Computed values

## monoclinic (P21/c) ZrO2 with Ba on 3.12% of the cation sites and compensating vacancies on 1.56% of the O sites, clamped to the polar phase's (001) plane at +3% biaxial strain, in its own lowest orientation, one quasi-random Zr31BaO63 cell
r2SCAN+rVV10 results
effective number of nearest neighbors of Ba: 5.8
mean interatomic distance from Ba to its bonded neighbors: 2.549 Å
effective number of nearest neighbors of Zr: 6.5
mean interatomic distance from Zr to its bonded neighbors: 2.142 Å
effective number of nearest neighbors of O: 3.3
mean interatomic distance from O to its bonded neighbors: 2.146 Å